Li2AuAs [Cmcm] / DFT-r2SCAN / states at Fermi level with spin-orbit coupling: 0.03 per eV per atom
monoclinic hafnium zirconium cobalt arsenide (HfZrCoAs) [P2₁/m] / DFT-r2SCAN / states at Fermi level with spin-orbit coupling: 0.58 per eV per atom
monoclinic hafnium iron silicide (HfFe₃Si₂) [C2/m] / DFT-r2SCAN / states at Fermi level with spin-orbit coupling: 0.38 per eV per atom / cohesive energy with spin-orbit coupling: 5.27 eV/atom
monoclinic yttrium iridium germanide (Y₂IrGe) [P2₁/m] / DFT-r2SCAN / states at Fermi level with spin-orbit coupling: 0.68 per eV per atom
rhombohedral Au-In-Ga compound Au₃InGa₇ [R-3c] / DFT-r2SCAN / states at Fermi level with spin-orbit coupling: 0.35 per eV per atom
orthorhombic Sr-Ni-Pt-In compound Sr₂NiPtIn₄ [Amm2] / DFT-r2SCAN / states at Fermi level with spin-orbit coupling: 0.43 per eV per atom
orthorhombic La-Ru-Sn compound La₄RuSn₃ [Pmm2] / DFT-r2SCAN / states at Fermi level with spin-orbit coupling: 0.57 per eV per atom
orthorhombic Sr-Pd-Pt compound Sr₆Pd₂Pt [Pnnm] / DFT-r2SCAN / states at Fermi level with spin-orbit coupling: 0.40 per eV per atom